First-principles data

amorphous Ga2O3, O atom (neighbours Ga at 1.85 Å (which has 4 O), Ga at 1.90 Å (5 O), Ga at 1.99 Å (4 O); H at 2.21 Å; 2.22 Å from the defect) at interstitial H (charge -1; as H on metal; nearest metals Ga at 1.6 Å, Ga at 1.7 Å, Ga at 2.5 Å, Ga at 2.6 Å and Ga at 3.2 Å)
functional: r²SCAN ΔSCF
remark: not checked against measurements; a learned potential made the glass; usually not the lowest form at this charge; without the cell's charged background, about 0.2 eV higher per unit of positive charge
O 1s core-level shift (CLS) from the mean O binding energy in the pristine film: -0.29 eV

BN (F-43m), C on N's site next to a vacancy of N, charge +2
functional: r²SCAN
net Bader charge of one boron atom located 1.2 Å from the centre of the defect: 2.04 e
2-atom average of the B net atomic charge (Bader) at 2.0 Å from the defect center: 2.12 e
net Bader charge of one nitrogen atom located 2.2 Å from the centre of the defect: -2.20 e
2-atom average of the B net atomic charge (Bader) at 2.3 Å from the defect center: 2.19 e
net Bader charge of one boron atom located 2.7 Å from the centre of the defect: 2.09 e
2-atom average of the N net atomic charge (Bader) at 2.8 Å from the defect center: -2.19 e